First-principles data

Formula  System  Method  Remark  Result
HiPr-amd adsorbed on Ni/Si-terminated NiSi(010) (axes b < a < c)  HiPr-amd: N,N'-diisopropylacetamidine  rev-vdW-DF2  -  shortest interfacial C–Si bond, adsorbate C to surface Si 1.97 Å; shortest interfacial N–Si bond, adsorbate N to surface Si 1.76 Å; shortest interfacial N–Ni bond, adsorbate N to surface Ni 2.07 Å; max. C-C bond length (adsorbate) 1.53 Å; r_max(C–N), adsorbate-internal bonds 1.56 Å
adsorbed CH3NCH2 on the Si-terminated (10-12) surface of TaSi2 at a preadsorbed Si coverage of 11.8 atoms nm⁻²  1.53 nm² cell  rev-vdW-DF2  -  shortest interfacial C–Si bond, adsorbate C to surface Si 1.92 Å; shortest interfacial N–Si bond, adsorbate N to surface Si 1.72 Å; r_max(C–H), adsorbate-internal bonds 1.11 Å; d(C–N) in the adsorbate 1.46 Å
CN* on Si-terminated IrSi(011) (b < a < c) at a preadsorbed Si coverage of 15.3 nm⁻²  1.57 nm² cell  rev-vdW-DF2  the layer is metastable  shortest interfacial C–Si bond, adsorbate C to surface Si 1.85 Å; d(C–N) in the adsorbate 1.17 Å
CH2CHCH adsorbed on Si-terminated NiSi2(111) precovered with 7.8 O per nm²  1.15 nm² cell  rev-vdW-DF2  the surface itself rearranges; the layer rearranges into a lower form than its reference; the layer has a lower arrangement that the search missed; the search may have missed a lower arrangement of the layer; may include a further rebuilding of the surface  shortest interfacial C–Si bond, adsorbate C to surface Si 1.90 Å; shortest interfacial C–Ni bond, adsorbate C to surface Ni 2.14 Å; r_max(C–H), adsorbate-internal bonds 1.11 Å; max. C-C bond length (adsorbate) 1.56 Å
C2H2* on Co/Si-terminated CoSi2(110)  -  rev-vdW-DF2  -  shortest interfacial C–Si bond, adsorbate C to surface Si 1.88 Å; shortest interfacial C–Co bond, adsorbate C to surface Co 2.07 Å; d(C–H) in the adsorbate 1.10 Å; adsorbate C–C bond length 1.41 Å
CHC on δ-Ni2Si(100) in the b < a < c setting, Ni-terminated, precovered with Si (15.3 nm⁻²)  1.05 nm² cell  rev-vdW-DF2  -  shortest interfacial C–Si bond, adsorbate C to surface Si 1.87 Å; adsorbate C–C bond length 1.36 Å; d(C–H) in the adsorbate 1.10 Å
CH2OH adsorbed at the Si-terminated ZrSi2(021) surface, indexed with c < a < b  -  rev-vdW-DF2  -  shortest interfacial C–Si bond, adsorbate C to surface Si 1.93 Å; shortest interfacial O–Zr bond, adsorbate O to surface Zr 2.34 Å; d(C–H) in the adsorbate 1.10 Å; d(C–O) in the adsorbate 1.47 Å; d(O–H) in the adsorbate 0.98 Å